rock-salt TlCl in Fm-3m
functional: GGA-PBEsol
remark: doubtful
static εr: 18.3
experimental value: TlCl (Pm-3m): static permittivity = 32.2 (293 K, at 1 to 100 kHz)

hexagonal S2 W1 in P63/mmc, uniaxially strained by +0.75% along [1-100]
functional: PBE+D3(BJ)
static εr: 11.7

zinc blende Si0.5Ge0.5, biaxially strained by -1.6% in the (001) plane
functional: GGA-PBEsol
static εr: 14.8

orthorhombic Al3 N4 Y1 in Cmmm, biaxially strained by -1.5% in the (001) plane
functional: GGA-PBE
static εr: 45.6

ScInGa2O6 in P-3m1, -3% biaxial strain in the (10-10) plane, other dimensions held
functional: GGA-PBEsol
static εr: 16.1

calcite-type MgCO3, biaxially strained by +3% in the (0001) plane
functional: GGA-PBE
static εr: 8.0
experimental value: unstrained MgCO3 (R-3c): static permittivity = 8.1 (298 K)

rhombohedral ordered Mg0.5Zn0.5Se in R3m
functional: GGA-PBEsol
static εr: 8.8

rhombohedral Li1 N1 O3 in R-3c, [11-20] axis strained by +2.25%, remaining dimensions unchanged
functional: GGA-PBEsol
static εr: 7.6

vacancy-ordered double perovskite Cs2PbCl6, at p = 1.5 GPa
functional: GGA-PBE
remark: doubtful
static εr: 6.1

wurtzite CdS in P63mc
functional: GGA-PBE
remark: doubtful
static εr: 10.1
experimental value: static permittivity = 9.3

monoclinic Al4 S1 Se1 Te2 in Pm
functional: PBE+D3(BJ)
remark: doubtful
static εr: 9.4

cubic Al1 Cs1 O2 in Fd-3m
functional: GGA-PBEsol
static εr: 14.7

tetragonal F4 Rb1 Sc1 in P4/mbm, using the RbAlF4 cell parameters
functional: GGA-PBE
static εr: 8.6

tetragonal ordered Mg0.5Zn0.5O in P4/mmm, uniaxially strained by +1% along [100]
functional: LDA
static εr: 15.4

BeO in P42/mnm
functional: GGA-PBE
static εr: 7.1
experimental value: BeO (P63mc): static permittivity = 6.6

double perovskite Ba2ZnWO6, [110] axis strained by +2.4%, remaining dimensions unchanged
functional: GGA-PBEsol
static εr: 38.5
experimental value: unstrained Ba2ZnWO6 (Fm-3m): static permittivity = 29.1 (ceramic, at 6.8 GHz, sintered at 1330 C)